Simulation summary

formula & symmetry & method & computed excess of the least direct gap over the band gap in mBJ [eV] \\
\hline
ordered K0.5Na0.5SbO3 & R-3, no. 148 & mBJ & 0.12 \\